Simulation summary

- GeInP [No. 8]: optB88-vdW (remark: doubtful: it includes the strain energy of another functional's geometry) formation enthalpy 0.23 eV atom⁻¹
- AuCa3N [No. 221]: PET-MAD-S 1.6 (machine-learned potential) formation enthalpy -0.84 eV atom⁻¹
- GeSnSSe [Cm]: DFT-LDA formation enthalpy -0.35 eV atom⁻¹
- MgNbPt2 [No. 123]: DFT (r2SCAN) formation enthalpy -0.81 eV atom⁻¹
- Al2AsBi5In4 [No. 156]: DFT (PBEsol) V/N 34.2 Å3/atom
- Ge8PbSn3 [No. 156]: DFT (PBEsol) (remark: without LO-TO splitting) top zone-centre optical mode 254 cm⁻¹
- AlHfO6Sr2 [No. 225]: MACE-MPA-0 (machine-learned potential) GH 69.51 GPa, E_VRH 180.5 GPa, elastic stiffness constant C11 254.9 GPa, elastic stiffness constant C12 96.16 GPa, elastic stiffness constant C44 63.63 GPa, Poisson's ratio (Voigt–Reuss–Hill average) 0.298
- ZrNbTa2Ge2 [P4mm]: hybrid DFT (HSE06) V/N 17.8 Å3/atom
- AuBrLi2 [No. 225]: vdW-DF-cx (remark: doubtful: the gap is so narrow that the bands may be inverted) hole effective mass (harmonic mean over directions) 0.109 m_e
- MoNbRu4 [No. 187]: DFT (PBEsol) intrinsic resistivity at 300 K 15.5 uOhm cm
- Zr2Si [I4/mcm]: DFT (PBEsol) ρ0 × λ (∥ c) 11.95 10⁻¹⁶ Ω m²
- CrF6Rb [No. 148], -2.4% biaxial strain in the (0001) plane: HSEsol total magnetic moment per atom 0.12 μB/atom